Calculated properties

crystal & symmetry & method & formation energy from the elements [eV/atom] \\
\hline
AgNi$_2$Mg$_3$ & No. 123 & DFT (r2SCAN) & -0.1 \\
Cu$_2$NaF$_6$ & No. 12 & DFT (r2SCAN) & -2.1 \\